Simulation summary

* low-density non-crystalline InGaZnO4 (mass density 5.24 g/cm³), Ga atom (bonded to 5 O; 3.81 Å from the defect) at an O vacancy holding one H (charge +1; as H on metal; the missing O was bonded to 2 In and 2 Zn; nearest metals In at 2.0 Å, Zn at 2.2 Å, In at 2.2 Å, Zn at 2.3 Å and Ga at 3.4 Å): HSE06 on r2SCAN geometries (remark: such values missed their lab check; a learned potential made the glass) nuclear quadrupole coupling constant C_Q of ⁷¹Ga -16.3 MHz